Simulation summary

Formula & Symmetry & Case & Functional & Remark & DOS within ~0.2 eV of E_F [states/eV per atom] \\
\hline
CoSiTi & Pnma & (100) facet, 12.1 Å film & GGA-PBEsol & - & 0.919 \\
CuIrLu₄Zn₂ & R-3m & (10-10) facet, 5.5 Å film & GGA-PBEsol & doubtful & 0.773 \\